the reaction CH2C(C)CHO* + O* → CH2C(C)CO* + OH* on Ru(10-15) was studied in rev-vdW-DF2 (remark: not checked against measurements), where its reaction energy at infinite separation of the adsorbed species equals 0.24 eV. The etch step *MoCl3 + *Cl → MoCl4(g) (the Mo is an adatom, and takes Cl from the terrace) on Mo(110) with 3.6×10¹⁴ Cl/cm² on its terrace (1.12 nm² cell) was studied in rev-vdW-DF2//r²SCAN+rVV10 (remark: not checked against measurements; a structure isn't fully relaxed; its electronic state is in doubt), where its E_rxn to the adsorbed product state equals 0.09 eV.